Simulation summary

Experiment gives Ta2O5 (phase not stated) a band gap of 4.0 eV (n-type). DSH gives Ta<sub>2</sub>O<sub>5</sub> (tantalum oxide) (Pmmn, No. 59) (uniaxial strain ∥ [001]: -2%) a calculated electronic band gap of 4.76 eV.